Simulation summary

At the harmonic transition-state theory on r2SCAN+rVV10//rev-vdW-DF2 level, the reaction Al(EtCp)* → Al* + (EtCp)* on Al-terminated RuAl(100) (remark: the same calculation in rev-vdW-DF2 missed its lab check on barriers; DFT didn't follow the whole path) shows a log10(kf/s⁻¹) at 200 °C of 3.5, a log10(kf/s⁻¹) at 300 °C of 4.9, a log10(kf/s⁻¹) at 400 °C of 5.9, a log10 of the reverse reaction rate per site in s⁻¹ at unit coverages and 300 °C of 4.6 and a log10 of the reactive sticking coefficient at 300 °C of -2.1.